We ran SevenNet-0 (machine-learned potential) on rhombohedral SrPtO3 (R-3, no. 148) (remark: without LO-TO splitting) and found that its highest zone-center phonon frequency is 581 cm-1.

When orthorhombic Rh6CuAl5 (Cmmm, no. 65) is calculated with DFT (PBEsol) (remark: without LO-TO splitting), the highest zone-center phonon frequency is 397 cm-1.

We ran MACE-MPA-0 (machine-learned potential) on orthorhombic Ti3TaW4 (Cmm2, no. 35) (remark: without LO-TO splitting) and found that its highest zone-center phonon frequency is 222 cm-1.

When tetragonal PtPd2Al (I4/mcm, no. 140) is calculated with EAM (force field) (remark: doubtful; without LO-TO splitting), the highest zone-center phonon frequency is 291 cm-1.

When tetragonal Ru2CoAl3 (P4/nmm, no. 129) is calculated with SevenNet-0 (machine-learned potential) (remark: without LO-TO splitting), the highest zone-center phonon frequency is 315 cm-1.

We ran PET-OMat-S (machine-learned potential) on tetragonal CaAu2In2 (I4/mmm, no. 139) (remark: without LO-TO splitting) and found that its highest zone-center phonon frequency is 146 cm-1.

We ran SevenNet-l3i5 (machine-learned potential) on orthorhombic Hf3TaNi2 (Fmm2, no. 42) (remark: without LO-TO splitting) and found that its highest zone-center phonon frequency is 238 cm-1.

We ran DFT (PBEsol) on tetragonal TaNi7As2 (I4/mmm, no. 139) (remark: without LO-TO splitting) and found that its highest zone-center phonon frequency is 288 cm-1.

We ran PET-OMat-S (machine-learned potential) on orthorhombic Hf2ZrNi (Pnma, no. 62) (remark: without LO-TO splitting) and found that its highest zone-center phonon frequency is 206 cm-1.

We ran PET-OMAD-S (machine-learned potential) on tetragonal La4Ag3Cu (P4/mmm, no. 123) (remark: without LO-TO splitting) and found that its highest zone-center phonon frequency is 111 cm-1.

We ran SevenNet-l3i5 (machine-learned potential) on AgCu2Zn3 (P4/mmm) (remark: doubtful: it relaxed to a cell whose proportions differ from the given one's by over 8%; without LO-TO splitting) and found that its highest zone-center phonon frequency is 200 cm-1.

When tetragonal FePt2Zn (P4/mmm, no. 123) is calculated with DFT (PBEsol) (remark: without LO-TO splitting), the highest zone-center phonon frequency is 261 cm-1.

We ran DFT (PBEsol) on tetragonal CrRh2Co (I4/mmm, no. 139) (remark: doubtful; without LO-TO splitting) and found that its highest zone-center phonon frequency is 258 cm-1.

We ran DFT (PBEsol) on monoclinic Hf5Zr2N2 (C2/m, no. 12) (remark: without LO-TO splitting) and found that its highest zone-center phonon frequency is 544 cm-1.

When La3PSe2 (C2/m) is calculated with PET-OMat-S (machine-learned potential) (remark: without LO-TO splitting), the highest zone-center phonon frequency is 254 cm-1.

When trigonal V2Ru (P-3m1, no. 164) is calculated with DFT (PBEsol) (remark: without LO-TO splitting), the highest zone-center phonon frequency is 297 cm-1.

We ran DFT (PBEsol) on rhombohedral ScCu4P2 (R-3m, no. 166) (remark: without LO-TO splitting) and found that its highest zone-center phonon frequency is 321 cm-1.

We ran PET-OMat-S (machine-learned potential) on cubic Mn2FeGe (F-43m, no. 216) (remark: without LO-TO splitting) and found that its highest zone-center phonon frequency is 259 cm-1.

We ran DFT (PBEsol) on Co2NiAl5 (I4mm) (remark: without LO-TO splitting) and found that its highest zone-center phonon frequency is 393 cm-1.

When tetragonal MoPt5Cu4 (P4/mmm, no. 123) is calculated with PET-OMAD-S (machine-learned potential) (remark: without LO-TO splitting), the highest zone-center phonon frequency is 230 cm-1.

We ran DFT (PBEsol) on cubic MgHfCuZn (F-43m, no. 216) (remark: without LO-TO splitting) and found that its highest zone-center phonon frequency is 271 cm-1.

We ran PET-OMAD-S (machine-learned potential) on rhombohedral Cs2K2HgSb2 (R-3m, no. 166) (remark: without LO-TO splitting) and found that its highest zone-center phonon frequency is 188 cm-1.

We ran SevenNet-l3i5 (machine-learned potential) on orthorhombic Ir3CoSi2 (Pmc21, no. 26) (remark: without LO-TO splitting) and found that its highest zone-center phonon frequency is 405 cm-1.

When tetragonal Co2Zn2Ga (P4/mbm, no. 127) is calculated with PET-OMat-S (machine-learned potential) (remark: without LO-TO splitting), the highest zone-center phonon frequency is 318 cm-1.